Nb2CrMo3 [R-3m] / optB88-vdW (remark: doubtful: it includes the strain energy of another functional's geometry) / energy of mixing from NbCr2 and NbMo2 in the Fd-3m structure: 14.75 meV/atom